| Formula | Space group | Case | Theory | Remark | Result |
|---|---|---|---|---|---|
| Mo2Se3Te | P2/m | sheet, 3 layers | EV93 | doubtful | ionization potential (IP) 4.73 eV |
| HfSnGe2O8 | Cmmm | - | HISS+SOC | - | theoretical Eg^dir 4.840 eV; directional harmonic mean hole mass ⟨1/mh*⟩⁻¹ 1.466 m_e |
| Sc₂Zr₂Ag | I4/mmm, tetragonal | Va_Zr× center, relative to the pure elements, supercell of 25 atoms | PBEsol | - | defect formation enthalpy ΔHf 2.31 eV |
| Sc₃ZrCo₈ | R3m, rhombohedral | Cd_Sc center (next to 12 Co, 1 Sc and 3 Zr), 1-in-9 replacement | r2SCAN | - | electronic density of states near the Fermi level (within about 0.4 eV) 0.864 states/eV per atom; spin polarization near the Fermi level -44.23 %; net spin magnetisation per cell 27.05 μ_B; maximum site-projected spin moment 1.604 μ_B |
| Rb₄BeP₂ | R3̄m, rhombohedral | - | PBEsol | - | directional harmonic mean hole mass ⟨1/mh*⟩⁻¹ 1.695 m_e; arithmetic mean of the Voigt and Reuss shear moduli 7.82 GPa; Young's modulus E in the Hill approximation 20.33 GPa; elastic constant C11 29.76 GPa; elastic constant C12 11.74 GPa |
| Hf₂As | P6̄2m, hexagonal | - | TASK | - | electronic density of states near the Fermi level (within about 0.2 eV) 0.677 states/eV per atom |
| GaAl₃N₂As₂ | P3m1, trigonal | Te_As center (next to 4 Al), 1-in-8 replacement | PBEsol | - | ΔE_sub 0.89 eV |
| InGa4P2N2Sb | Cm | - | PET-OMat-S (machine-learned potential) | - | arithmetic mean of the Voigt and Reuss shear moduli 46.39 GPa; Young's modulus E in the Hill approximation 116.7 GPa; max. Γ phonon freq. (computed cell) 541.2 cm-1; ΔE_mix vs. Cm InGa₄P₄Sb and Cm InGa₄N₄Sb 41.40 meV atom⁻¹; Hill-averaged Poisson ratio 0.258; empirical-model Hv 7.005 GPa |
| Ru₂Co₂NiSi₁₀ | C2/m, monoclinic | - | WC | doubtful: it includes the strain energy of another functional's geometry | formation enthalpy -0.45 eV atom⁻¹ |
| hafnium germanate (HfGeO₄) | I4₁/a, tetragonal | Pb_Ge center, 1-in-4 replacement | HSE06 | - | theoretical maximum gap around the Fermi energy 4.569 eV; theoretical highest occupied to lowest unoccupied eigenvalue gap 4.569 eV |
| Na₃HoCl₆(001) surface | P2₁/c, monoclinic | d_slab = 5.0 Å | mTASK | - | total magnetic moment per atom 0.40 μ_B/atom |
| Mo3IrPt2 | P2/m | (100) surface, 9.7 Å film | r2SCAN+SOC | - | electronic density of states near the Fermi level (within about 0.2 eV) 0.780 states/eV per atom |
| CaSc2Zn9 | C2/m | Au substituting for Zn (site 2 of 3), 1 in 27 | PBEsol | - | ΔE_sub -0.55 eV |
| Rh₃Ni₂Pt₂ | Cmcm, orthorhombic | - | PET-OMat-S (machine-learned potential) | - | average volume per atom 13.7 Å^3/atom |
| β-copper(I) iodide | P3̄m1, trigonal | Te_I center, 1-in-18 replacement | r2SCAN+rVV10 | - | net spin magnetisation per cell 0.996 μ_B; maximum site-projected spin moment 0.161 μ_B |
| CsAuF6 | R-3 | (11-20) surface, 11.9 Å film | r2SCAN | - | ⟨dNN⟩ 2.056 Å; film thickness (nucleus to nucleus) 10.82 Å; shortest interatomic distance 1.903 Å |
| B₂CS(110) surface | I4̄2d, tetragonal | d_slab = 10.2 Å | HSE06 | - | ⟨dNN⟩ 1.657 Å; film thickness (nucleus to nucleus) 9.236 Å; shortest interatomic distance 1.465 Å |
| InGaSeTe | P6₃mc, hexagonal | 2D slab, 1L | HSE06+BSE | - | binding energy Eb of the lowest-energy direct exciton 0.473 eV; lowest optically allowed excitonic transition energy 2.113 eV |
| Cs₂RuCl₅Br | I4mm, tetragonal | Va_Br× center, 36 atoms per supercell | SCAN+rVV10 | - | electronic density of states near the Fermi level (within about 0.4 eV) 0.335 states/eV per atom; spin polarization near the Fermi level -95.89 %; net spin magnetisation per cell 6.998 μ_B; maximum site-projected spin moment 1.409 μ_B |
| NbOBrI₂ | C2/m, monoclinic | - | TASK | - | theoretical maximum gap around the Fermi energy 1.139 eV; theoretical highest occupied to lowest unoccupied eigenvalue gap 1.139 eV |
| LiCu₃Cl₄ | I4̄2m, tetragonal | - | rSCAN | - | spectral reflectance at 589 nm 11.37 %; refractive index at a wavelength of 589 nm 2.014; extinction coefficient at 589 nm 0.080; refractive index at a wavelength of 193 nm 2.182; extinction coefficient at 193 nm 0.671 |
| Pd₂B | Pnnm, orthorhombic | N_B center, 1-in-8 replacement | HSE06 | - | ΔE_sub 2.83 eV |
| SrCa₂Nb₃O₉ | P3̄m1, trigonal | - | vdW-DF-C09 | doubtful: it includes the strain energy of another functional's geometry | ΔE_mix vs. Pm3̄m SrNbO₃ and Pm3̄m CaNbO₃ 0.756 meV atom⁻¹ |
| Sn₅Ge₇ | P3, trigonal | - | revTPSS | - | electronic density of states near the Fermi level (within about 0.4 eV) 0.117 states/eV per atom |
| Al5PSb2As2 | P1 | Te substituting for Sb (site 1 of 2), 1 in 6 | r2SCAN | - | cell length a 4.120 Å; lattice parameter b 5.839 Å; lattice parameter c 10.88 Å; doped-site bond distance d_avg, averaged over the 4 nearest neighbours 2.722 Å; ΔV_atom/V_atom -0.325 % |
| La2Au4GaSi3 | P-4m2 | - | HISS | - | electronic density of states near the Fermi level (within about 0.4 eV) 0.290 states/eV per atom |
| K2HOBr | P21/m | (100) surface, 6.3 Å film | r2SCAN | - | ionization potential (IP) 4.70 eV |
| Ce2N2Se | P-3m1 | (11-20) surface, 7.8 Å film | HSE12 | - | ionization potential (IP) 4.96 eV |
| HfVGe(100) surface | P4/nmm, tetragonal | d_slab = 14.6 Å | r2SCAN | - | electron work function 4.16 eV |
| Mo2Rh3Co3 | P-6m2 | neutral Co-on-Mo antisite (site 2 of 2), 24-atom cell, from the pure elements | PBEsol | - | defect formation enthalpy ΔHf 0.94 eV |
| NbW₃Mo₈ | Cmmm, orthorhombic | vanadium at the Mo position (next to 6 Mo and 2 Nb), x_V = 12.5% | HSE06 | - | electronic density of states near the Fermi level (within about 0.4 eV) 0.399 states/eV per atom |
| Rb₂AuCl | R3̄m, rhombohedral | Se_Cl center, 1-in-7 replacement | DSH | - | theoretical highest occupied to lowest unoccupied eigenvalue gap 2.635 eV; net spin magnetisation per cell 1 μ_B; maximum site-projected spin moment 0.846 μ_B |